Simulation summary

AsF6NiRb (P3, #143) by hybrid DFT (HSE06) -> heat of formation -2.4 eV atom⁻¹
Hf2Mn3TiV6 (Immm, #71) by r2SCAN-L (remark: doubtful: it includes the strain energy of another functional's geometry) -> heat of formation -0.1 eV atom⁻¹
IrPtTi (P63/mmc, #194) by hybrid DFT (HSE06) (remark: doubtful: it includes the strain energy of another functional's geometry) -> heat of formation -0.9 eV atom⁻¹
GePb7Y4 (Cm, #8) by DFT (r2SCAN) -> heat of formation -0.5 eV atom⁻¹
MoNb2Ta (Fm-3m, #225) by hybrid DFT (HSE06) -> heat of formation 0.0 eV atom⁻¹
ordered Ti0.5Zr0.5Ni (Amm2, #38) by revTPSS (remark: doubtful: it includes the strain energy of another functional's geometry) -> heat of formation -0.4 eV atom⁻¹
IrMoTaV (F-43m, #216) by DFT (PBEsol) -> heat of formation -0.3 eV atom⁻¹
Cu2GeTe3 (Imm2, #44) by optB88-vdW (remark: doubtful: it includes the strain energy of another functional's geometry) -> heat of formation -0.1 eV atom⁻¹; vs experimental value: Cu2GeTe3 (phase not stated): formation enthalpy = -92 kJ/mol, or -0.159 eV/atom (298 K, EMF)
AsCdPPb (I212121, #24) by PET-OMAD-S (machine-learned potential) -> heat of formation 0.1 eV atom⁻¹
AlHfIrMg (F-43m, #216) by SCAN -> heat of formation -0.7 eV atom⁻¹
La4Ag3Zn (P4/mmm) by revTPSS (remark: doubtful: it includes the strain energy of another functional's geometry) -> heat of formation -0.2 eV atom⁻¹
Ca3Zn (P-6m2, #187) by r2SCAN+D3(BJ) -> heat of formation 0.0 eV atom⁻¹